DFT results

At the rev-vdW-DF2//r2SCAN+rVV10 level, the reaction SiH2Cl* + H* → SiH2* + HCl(g) (elimination from an adsorbed fragment; the group's Cl leaves with the other site's H, and its Si atom bonds to that site) at two neighbouring top atoms (C-SiH2Cl and C-H) on otherwise H-terminated 4H-SiC(000-1) (periodic cell with a 0.98 nm² cross section) (remark: not checked against measurements) shows an activation barrier of 2.71 eV and a reverse barrier (from the adsorbed products) of 0.28 eV.
According to PBEsol ΔSCF on r2SCAN+rVV10 geometries, a C atom (bonded to 3 H and C) of intact adsorbed acetic acid on (111) surface of iridium with 25% of its fcc hollows occupied by oxygen in a 2×2 superstructure (coverage = 0.98/nm2) (remark: at best metastable, as a reacted form is lower; the hole is probably overscreened in this small cell) has a core-level C 1s binding energy (from the Fermi level, calibrated to one measured line) of 285.40 eV.
According to rev-vdW-DF2, the reaction SiH4* → SiH3* + H* on Ni/Si-terminated NiSi(111) precovered with 1.9 (Cp) per nm² (1.54 nm² cell) (remark: the surface itself rearranges) has a Si-H distance in the transition state (breaking bond) of 1.94 Å, a magnitude of the transition state's imaginary frequency (rigid slab) of 420 cm-1, a net Bader charge on the adsorbate in the transition state of -0.10 e and a zero-point correction to the forward barrier of -0.05 eV.
According to r2SCAN+rVV10, the reaction Hf(NMe2)4 → Hf(NMe2)3* + NMe2* (Hf(NMe2)4 = tetrakis(dimethylamido)hafnium) at a full inhibitor layer of (dimethylamino)trimethylsilane (bound by SiMe3(NMe2) → SiC3H9* + C2H6N*; 1.3 per nm²), less one molecule per cell, on bare C54 TiSi2(001) surface (lateral cell area: 1.57 nm²) (remark: the slab has a lower form) has a reacting Hf-N distance at the transition state of 3.15 Å, a reacting Hf-Si distance at the transition state of 2.57 Å and a reacting N-Si distance at the transition state of 3.45 Å.